Simulation summary

When tetragonal CuIr<sub>2</sub>Co<sub>2</sub>Fe<sub>3</sub> (P4mm) (1/1 superlattice) is calculated with PBEsol (remark: doubtful), the DOS within ~0.4 eV of E<sub>F</sub> is 0.940 states/eV per atom. When monoclinic NiCoZr<sub>2</sub>Ge<sub>2</sub> (P2<sub>1</sub>/c) (2/2 superlattice) is calculated with r2SCAN+rVV10, the DOS within ~0.4 eV of E<sub>F</sub> is 0.601 states/eV per atom. We ran sX-LDA on body-centered cubic Ag and found that its DOS within ~0.4 eV of E<sub>F</sub> is 0.234 states/eV per atom. When CrB-type YGe is calculated with LDA, the DOS within ~0.4 eV of E<sub>F</sub> is 0.533 states/eV per atom.